Crystal, Symmetry, System, Method, Average nearest-neighbor distance [angstrom], Film thickness (nucleus to nucleus) [angstrom], Minimum nearest-neighbour distance [angstrom]
lanthanum nickel silicide LaNi4Si2, "I4/mcm, no. 140", "(101) facet, film thickness 12.8 Å", DFT-r2SCAN, 2.387, 12.05, 2.278